Calculated properties

Crystal, System, Functional, Remark, Result
amorphous Ga-Zn oxide (Ga:Zn = 1:1), "Zn atom (bonded to 4 O at 1.89 to 2.22 Å), defect-free, quenched sample 7", LAK on r2SCAN geometries, such values missed their lab check; a learned potential made the glass, ⁶⁷Zn quadrupole coupling constant (C_Q) 46.6 MHz
amorphous Ga-Zn mixed oxide with a molar Ga-to-Zn ratio of 1:2, "Zn atom (bonded to 4 O; 4.00 Å from the defect) at an O vacancy holding one H (charge -1; as H on metal; the missing O was bonded to 1 Ga and 2 Zn; nearest metals Zn at 1.4 Å, Ga at 1.6 Å, Zn at 2.3 Å, Zn at 3.2 Å and Zn at 3.3 Å)", LAK on r2SCAN geometries, "such values missed their lab check; a learned potential made the glass; metals trap two of the electrons, and in HSE06 such forms are almost never as stable as charge +1", ⁶⁷Zn quadrupole coupling constant (C_Q) 18.7 MHz
amorphous In-Zn mixed oxide with a molar In-to-Zn ratio of 1:5, "Zn atom (bonded to 4 O; 3.71 Å from the defect) at an O vacancy (charge +2; the missing O was bonded to 1 In and 3 Zn; nearest metals Zn at 2.2 Å, In at 2.3 Å, Zn at 2.3 Å, Zn at 2.5 Å and Zn at 3.3 Å)", r2SCAN meta-GGA, such values missed their lab check; a learned potential made the glass, ⁶⁷Zn quadrupole coupling constant (C_Q) 10.9 MHz; electric-field-gradient (EFG) asymmetry η 0.21
amorphous Ga-Zn oxide (Ga:Zn = 1:5), "Zn atom (bonded to 4 O at 1.91 to 2.09 Å), defect-free, quenched sample 5", LAK on r2SCAN geometries, such values missed their lab check; a learned potential made the glass, ⁶⁷Zn quadrupole coupling constant (C_Q) -24.8 MHz
amorphous In-Zn mixed oxide with a molar In-to-Zn ratio of 1:2, "Zn atom (bonded to 4 O; 4.00 Å from the defect) at interstitial H (charge -1; as a hydroxyl; nearest metals Zn at 2.2 Å, Zn at 2.5 Å, Zn at 2.6 Å, In at 2.8 Å and In at 2.9 Å)", HSE06 on r2SCAN geometries, "such values missed their lab check; a learned potential made the glass; it may ionize in a larger cell; metals trap two of the electrons, and in HSE06 such forms are almost never as stable as charge +1; the sign means little, as η is near 1", ⁶⁷Zn quadrupole coupling constant (C_Q) 19.9 MHz
amorphous In-Zn mixed oxide with a molar In-to-Zn ratio of 1:3, "Zn atom (bonded to 4 O; 3.40 Å from the defect) at an O vacancy (charge 0; the missing O was bonded to 1 In and 3 Zn; nearest metals Zn at 1.6 Å, Zn at 1.8 Å, Zn at 1.8 Å, In at 2.6 Å and Zn at 3.1 Å)", HSE06 on r2SCAN geometries, such values missed their lab check; a learned potential made the glass, ⁶⁷Zn quadrupole coupling constant (C_Q) -13.1 MHz
amorphous Ga-Zn mixed oxide with a molar Ga-to-Zn ratio of 2:1, "Zn atom (bonded to 4 O at 1.90 to 2.02 Å), pristine structure from quench run 4", LAK on r2SCAN geometries, such values missed their lab check; a learned potential made the glass, ⁶⁷Zn quadrupole coupling constant (C_Q) 12.3 MHz
amorphous In-Ga-Zn oxide (In:Ga:Zn = 5:1:6), "Zn atom (bonded to 5 O; 3.08 Å from the defect) at interstitial H (charge +1; as a hydroxyl; nearest metals Zn at 2.4 Å, In at 2.5 Å, In at 2.6 Å, In at 2.7 Å and In at 3.0 Å)", LAK on r2SCAN geometries, such values missed their lab check; a learned potential made the glass; the structure isn't a minimum in HSE06, ⁶⁷Zn quadrupole coupling constant (C_Q) -15.7 MHz
amorphous InGaZnO4, "Zn atom (bonded to 4 O and 1 H; to 5 O without the defect; 1.77 Å from the defect) at an O vacancy holding one H (charge -1; as H on metal; the missing O was bonded to 2 In and 1 Zn; nearest metals In at 1.8 Å, In at 1.9 Å, Zn at 2.2 Å, Ga at 2.8 Å and Ga at 3.0 Å)", r2SCAN meta-GGA, "such values missed their lab check; a learned potential made the glass; the structure isn't a minimum in HSE06; it may ionize in a larger cell; metals trap two of the electrons, and in HSE06 such forms are almost never as stable as charge +1", ⁶⁷Zn quadrupole coupling constant (C_Q) 23.0 MHz; electric-field-gradient (EFG) asymmetry η 0.71
amorphous In-Ga-Zn-O (In:Ga:Zn = 2:1:3), "Zn atom (bonded to 4 O at 1.93 to 2.10 Å), pristine structure from quench run 3", r2SCAN with semicore states, such values missed their lab check; a learned potential made the glass, ⁶⁷Zn quadrupole coupling constant (C_Q) 18.3 MHz
amorphous In-Ga-Zn-O (In:Ga:Zn = 1:3:6), "Zn atom (bonded to 5 O; 3.45 Å from the defect) at an O vacancy holding one H (charge -1; as H on metal; the missing O was bonded to 1 In, 1 Ga and 2 Zn; nearest metals Zn at 1.5 Å, Ga at 1.7 Å, Zn at 2.0 Å, In at 2.6 Å and Ga at 3.5 Å)", r2SCAN meta-GGA, "such values missed their lab check; a learned potential made the glass; metals trap two of the electrons, and in HSE06 such forms are almost never as stable as charge +1", ⁶⁷Zn quadrupole coupling constant (C_Q) 13.1 MHz; electric-field-gradient (EFG) asymmetry η 0.81
amorphous In-Ga-Zn oxide (In:Ga:Zn = 2:1:2), "Zn atom (neighbours O at 1.95, 1.97, 2.03 and 2.07 Å; nearest metal Zn at 2.88 Å; 2.66 Å from the defect) at interstitial H (charge +1; as a hydroxyl; nearest metals In at 2.6 Å, Zn at 2.7 Å, In at 2.7 Å, Ga at 2.7 Å and In at 3.0 Å)", LAK on r2SCAN geometries, such values missed their lab check; a learned potential made the glass, ⁶⁷Zn quadrupole coupling constant (C_Q) 31.5 MHz; electric-field-gradient (EFG) asymmetry η 0.65